| formula | space group | case | theory | computed energy band gap [eV] |
|---|---|---|---|---|
| rhombohedral Li7O6Ta | R3 | +1% equibiaxial strain in (10-10), other strain components zero | r2SCAN | 4.95 |
| tetragonal AgH4NTe4W | I-4 | - | HSE06+D3 | 1.09 |
| C10H14O4Pt | P-1 | - | mBJ | 2.93 |
| orthorhombic AuInNiPd | Pmmm | - | rev-vdW-DF2 | 0.00 |